[r2SCAN-D4//PBE0-D3(BJ)] gas-phase reaction B(SMe)3 → B(SMe)2 + SMe (remark: not checked against measurements): BDE at 298 K = 387.3 kJ/mol